r2SCAN+rVV10 run on K2BiS2 [P-1] finished: ΔE vs. competing phases = 81 meV/atom
r²SCAN run on Sr₅V₃O₁₃ [P6̄] finished: D_calc = 4.06 g/cc, ΔE vs. competing phases = 6 meV/atom, E_coh per atom = 5.90 eV/atom
r²SCAN run on Dy₃YSe₆ [R3] (remark: 4f moments left out) finished: magnetic moment per atom = 0.0 μ_B/atom
r²SCAN run on Ag₃Pb₂Ge₃P₆ [I4̄3m], neutral silver monovacancy finished: total magnetic moment difference (cell with one vacancy minus perfect cell) = 0.00 Bohr magnetons
r2SCAN+rVV10 run on CsThCuPo3 [Pnma] finished: magnetic moment per atom = 0.0 μ_B/atom
SCAN run on Sr₆Ti₂V₃O₁₆ [I4/mmm] finished: D_calc = 5.31 g/cc, N(EF) = 0.13 per eV per atom
r²SCAN run on WRe₄C₃ [P6₃/mmc] finished: bulk modulus K = 416 GPa
r²SCAN run on La₄Cu₃Si₃HI [P3m1] finished: D_calc = 5.98 g/cc, ΔE vs. competing phases = 25 meV/atom, E_coh per atom = 4.54 eV/atom, N(EF) = 0.52 per eV per atom